Calculated properties

When InCd2AgS4 [Cm, no. 8] is calculated with an optimally tuned hybrid (PBE-based, with a spin-orbit correction), the computed energy difference ΔE_g between the smallest direct and fundamental band gaps using the optimally tuned (OT) hybrid is 0.00 eV.
We ran an optimally tuned hybrid (PBE-based, with a spin-orbit correction) on stannite CuZn2InS4 [I-42m] and found that its computed energy difference ΔE_g between the smallest direct and fundamental band gaps using the optimally tuned (OT) hybrid is 0.00 eV.
When GaInSe3 [P61, no. 169] is calculated with an optimally tuned hybrid (PBE-based, with a spin-orbit correction), the computed energy difference ΔE_g between the smallest direct and fundamental band gaps using the optimally tuned (OT) hybrid is 0.00 eV.
We ran an optimally tuned hybrid (PBE-based, with a spin-orbit correction) on ZrSe3 [P21/m] and found that its computed energy difference ΔE_g between the smallest direct and fundamental band gaps using the optimally tuned (OT) hybrid is 0.25 eV.
We ran an optimally tuned hybrid (PBE-based, with a spin-orbit correction) on AlNaTe2 [I4/mcm, no. 140] and found that its computed energy difference ΔE_g between the smallest direct and fundamental band gaps using the optimally tuned (OT) hybrid is 0.13 eV.
When HfSr2O4 [P42/ncm, no. 138] is calculated with an optimally tuned hybrid (PBE-based, with a spin-orbit correction), the computed energy difference ΔE_g between the smallest direct and fundamental band gaps using the optimally tuned (OT) hybrid is 0.04 eV.
When Mg2SrN2 [P-3m1, no. 164] is calculated with an optimally tuned hybrid (PBE-based, with a spin-orbit correction), the computed energy difference ΔE_g between the smallest direct and fundamental band gaps using the optimally tuned (OT) hybrid is 0.00 eV.
We ran an optimally tuned hybrid (PBE-based, with a spin-orbit correction) on NaGaO2 [Pna21] and found that its computed energy difference ΔE_g between the smallest direct and fundamental band gaps using the optimally tuned (OT) hybrid is 0.00 eV.
When BiNaO2 [C2/c, no. 15] is calculated with an optimally tuned hybrid (PBE-based, with a spin-orbit correction), the computed energy difference ΔE_g between the smallest direct and fundamental band gaps using the optimally tuned (OT) hybrid is 0.00 eV.
When SnBrCl [Pnma] is calculated with an optimally tuned hybrid (PBE-based, with a spin-orbit correction), the computed energy difference ΔE_g between the smallest direct and fundamental band gaps using the optimally tuned (OT) hybrid is 0.00 eV.
When CuAu-type InAgS2 is calculated with an optimally tuned hybrid (PBE-based, with a spin-orbit correction), the computed energy difference ΔE_g between the smallest direct and fundamental band gaps using the optimally tuned (OT) hybrid is 0.00 eV.
When Cd3Se2S [Cc, no. 9] is calculated with an optimally tuned hybrid (PBE-based, with a spin-orbit correction), the computed energy difference ΔE_g between the smallest direct and fundamental band gaps using the optimally tuned (OT) hybrid is 0.00 eV.
We ran an optimally tuned hybrid (PBE-based, with a spin-orbit correction) on kyawthuite (BiSbO4) [C2/c, no. 15] and found that its computed energy difference ΔE_g between the smallest direct and fundamental band gaps using the optimally tuned (OT) hybrid is 0.10 eV.
When Cu2ZnSiSe3S [Cm] is calculated with an optimally tuned hybrid (PBE-based, with a spin-orbit correction), the computed energy difference ΔE_g between the smallest direct and fundamental band gaps using the optimally tuned (OT) hybrid is 0.00 eV.
We ran an optimally tuned hybrid (PBE-based, with a spin-orbit correction) on TiGeO4 [P-421m, no. 113] and found that its computed energy difference ΔE_g between the smallest direct and fundamental band gaps using the optimally tuned (OT) hybrid is 0.00 eV.
We ran an optimally tuned hybrid (PBE-based, with a spin-orbit correction) on Al4BaO7 [Pnma, no. 62] and found that its computed energy difference ΔE_g between the smallest direct and fundamental band gaps using the optimally tuned (OT) hybrid is 0.11 eV.
We ran an optimally tuned hybrid (PBE-based) on Li3PS4 [I-42m, no. 121] and found that its computed energy difference ΔE_g between the smallest direct and fundamental band gaps using the optimally tuned (OT) hybrid is 0.00 eV, its tuned fraction of short-range exact exchange is 35.8 % and its spread Ω of the Wannier function used in the optimal tuning is 3.01 Å².
We ran an optimally tuned hybrid (PBE-based, with a spin-orbit correction) on ZnBeGe2N4 [Pc] and found that its computed energy difference ΔE_g between the smallest direct and fundamental band gaps using the optimally tuned (OT) hybrid is 0.00 eV.
When Sr3WN4 [Pmn21] is calculated with an optimally tuned hybrid (PBE-based, with a spin-orbit correction), the computed energy difference ΔE_g between the smallest direct and fundamental band gaps using the optimally tuned (OT) hybrid is 0.12 eV.
When Sn4Na2O9 [P-3c1, no. 165] is calculated with an optimally tuned hybrid (PBE-based, with a spin-orbit correction), the computed energy difference ΔE_g between the smallest direct and fundamental band gaps using the optimally tuned (OT) hybrid is 0.03 eV.
We ran an optimally tuned hybrid (PBE-based, with a spin-orbit correction) on GeSiTe3 [P21/c, no. 14] and found that its computed energy difference ΔE_g between the smallest direct and fundamental band gaps using the optimally tuned (OT) hybrid is 0.03 eV.
When scheelite-type KTcO4 [I41/a] is calculated with an optimally tuned hybrid (PBE-based, with a spin-orbit correction), the computed energy difference ΔE_g between the smallest direct and fundamental band gaps using the optimally tuned (OT) hybrid is 0.00 eV.
When TiSiO4 [F-43m, no. 216] is calculated with an optimally tuned hybrid (PBE-based), the computed energy difference ΔE_g between the smallest direct and fundamental band gaps using the optimally tuned (OT) hybrid is 0.27 eV, the tuned fraction of short-range exact exchange is 31.5 % and the spread Ω of the Wannier function used in the optimal tuning is 1.48 Å².
We ran an optimally tuned hybrid (PBE-based, with a spin-orbit correction) on CuAg2AsS4 [I-4, no. 82] and found that its computed energy difference ΔE_g between the smallest direct and fundamental band gaps using the optimally tuned (OT) hybrid is 0.00 eV.
We ran an optimally tuned hybrid (PBE-based) on TbNaSe2 [R-3m, no. 166] (remark: 4f levels left out) and found that its computed energy difference ΔE_g between the smallest direct and fundamental band gaps using the optimally tuned (OT) hybrid is 1.03 eV, its tuned fraction of short-range exact exchange is 37.6 % and its spread Ω of the Wannier function used in the optimal tuning is 2.53 Å².
When RbSbSe2 [P-1, no. 2] is calculated with an optimally tuned hybrid (PBE-based, with a spin-orbit correction), the computed energy difference ΔE_g between the smallest direct and fundamental band gaps using the optimally tuned (OT) hybrid is 0.10 eV.
When GeAsSe [Pnna, no. 52] is calculated with an optimally tuned hybrid (PBE-based, with a spin-orbit correction), the computed energy difference ΔE_g between the smallest direct and fundamental band gaps using the optimally tuned (OT) hybrid is 0.12 eV.
When SiS4O14 [P21/c, no. 14] is calculated with an optimally tuned hybrid (PBE-based), the computed energy difference ΔE_g between the smallest direct and fundamental band gaps using the optimally tuned (OT) hybrid is 0.00 eV, the tuned fraction of short-range exact exchange is 39.3 % and the spread Ω of the Wannier function used in the optimal tuning is 1.19 Å².
We ran an optimally tuned hybrid (PBE-based, with a spin-orbit correction) on Na2RbP [Pmmn, no. 59] and found that its computed energy difference ΔE_g between the smallest direct and fundamental band gaps using the optimally tuned (OT) hybrid is 0.03 eV.
When Ba2CuO2Cl [R-3m] is calculated with an optimally tuned hybrid (PBE-based, with a spin-orbit correction), the computed energy difference ΔE_g between the smallest direct and fundamental band gaps using the optimally tuned (OT) hybrid is 0.00 eV.
We ran an optimally tuned hybrid (PBE-based) on 6H-SiC and found that its computed energy difference ΔE_g between the smallest direct and fundamental band gaps using the optimally tuned (OT) hybrid is 1.21 eV, its tuned fraction of short-range exact exchange is 25.4 % and its spread Ω of the Wannier function used in the optimal tuning is 2.05 Å².
We ran an optimally tuned hybrid (PBE-based) on BeO [F-43m] and found that its computed energy difference ΔE_g between the smallest direct and fundamental band gaps using the optimally tuned (OT) hybrid is 0.85 eV, its tuned fraction of short-range exact exchange is 36.6 % and its spread Ω of the Wannier function used in the optimal tuning is 0.81 Å².